Calculated properties

| formula | space group | case | functional | remark | calculated band gap [eV] |
|---|---|---|---|---|---|
| GaMgS2Cl | R3m | - | HSE | - | 2.94 |
| Ge2Si | Imma | - | HSE | - | 0.97 |
| Ti3AlZn3LaO12 | R-3 | - | r²SCAN | - | 2.00 |
| IrSc7Br12 | R-3 | - | r²SCAN+rVV10 | - | 0.11 |
| Al4BeB2O10 | P21/c | - | HSE | - | 8.44 |
| Al2BiYO6 | R3 | - | r²SCAN | - | 3.52 |
| Mo3MgC3 | Pm-3m | - | r²SCAN | - | 0.00 |
| AgBeGaTe3 | Cc | - | HSE | - | 1.35 |
| TiSi2O6 | C2/c | start: r²SCAN | GW (G0W0 from r²SCAN) | - | 6.35 |
| Cu3S2 | Ia-3 | - | r²SCAN | - | 0.00 |
| VAlLi3S4 | P21/m | - | r²SCAN+rVV10 | - | 2.02 |
| In4Ga2O9 | C2/c | - | HSE | - | 2.99 |
| AlGa2Se2S2 | P-3m1 | - | HSE | - | 2.36 |
| Mg3GeTa6O20 | Cmm2 | - | HSE | - | 4.38 |
| In27AgAs27I | R3 | - | HSE | - | 0.28 |
| NdAl3C3 | R3m | - | HSE | 4f levels left out | 1.01 |
| Al32Co15Zr12 | P4/mmm | - | r²SCAN | - | 0.00 |
| HgIn4Ge4Si5As6 | Cc | - | DD-r²SCANH with spin-orbit coupling | - | 0.84 |
| Mo12Zr6O47Se | Cm | - | HSE | - | 2.86 |
| Be2GeSi7O18 | P1 | - | HSEsol | - | 7.08 |
| BeCaPF | P4/nmm | - | HSE | - | 2.03 |
| Ga2GeO5 | C2/c | - | an optimally tuned hybrid with spin-orbit coupling | - | 5.27 |
| Pb2Si15O32 | P1 | - | HSE | - | 5.29 |
| Ba20OTe19 | P-1 | - | HSE | - | 2.34 |